r2SCAN meta-GGA run on Mg₂Ni₅CuB [I4mm, No. 107] finished: magnetic moment = 0.0 μB per atom
r2SCAN meta-GGA run on Hf₃Zr₂FeSn₃ [P6₃/mcm, No. 193] finished: volume = 21 Å³ per atom